DFT results

Formula	Symmetry	Functional	Bulk modulus B_0 [GPa]
DyCsS₂	R3̄m, no. 166	r2SCAN+rVV10	48
ScMg₄O₅	R3̄m, no. 166	DFT-r2SCAN	169
Bi₂ZrLi₂	P3̄m1, no. 164	DFT-r2SCAN	43
AlGaY	P6₃/mmc, no. 194	DFT-r2SCAN	71